orthorhombic Cd2SnGeP4 [Fmm2]; SG4; cell volume per atom: 23.4 Å3/atom
AuAgBr5 [C2/m], +1.6% biaxial strain in the (100) plane; HSE06+D3(BJ); theoretical energy gap: 0.00 eV